Al3 Hf1 Ir3 Mg3 Ti2 (Imm2, no. 44) was studied in GGA-PBEsol (remark: doubtful), where its ε_s equals 37.9.
As1 Ba2 O3 S3 Sc1 (Fmm2, no. 42) was studied in LMBJ, where its m_h* (harmonic average over directions) equals 0.967 m₀.
tantalum titanium carbide (TaTi₄C₅) (I4/m, no. 87) was studied in GGA-PBEsol, where its formation energy equals -0.93 eV per atom.
Within GGA-PBEsol, Lu3 P2 Se1 (Immm, no. 71) is found to have a min. optical phonon freq. at Γ (imag. as negative) of 78.89 1/cm.
Ca1 Co1 Ge1 Si2 (I4mm, no. 107) was studied in HSE, where its min. optical phonon freq. at Γ (imag. as negative) equals 103.2 1/cm.
Within r²SCAN, the Pd-Cu-Zn compound Pd₂CuZn₆ (P-62m, no. 189) is found to have a phonon-limited basal-plane resistivity at room temperature of 6.616 μΩ-cm, an e-ph resistivity at room temperature (I ∥ c) of 13.30 μΩ-cm, an electron-phonon coupling parameter of 0.334 and a mean free path l_e of conduction electrons at room temperature of 14.01 nm.
Within r²SCAN, lithium chromium molybdenum oxide (Li₃Cr₂MoO₆) (C2/m, no. 12) (remark: doubtful: the cell and its end members may not have kept one structure) is found to have an energy of mixing ΔE_mix (reference states: LiMoO₂ and LiCrO₂, both in space group R-3m) of 20.81 meV per atom.
B33 HfPt was studied in r²SCAN, where its electronic DOS in a window of about ±0.2 eV centered on the Fermi energy equals 0.440 states/eV per atom, its ⟨v_F⟩ equals 4.536 10⁵ m/s, its direction-averaged Drude plasma frequency equals 4.042 eV and its directionally averaged resistivity–mean free path product equals 17.36 10⁻¹⁶ Ω m².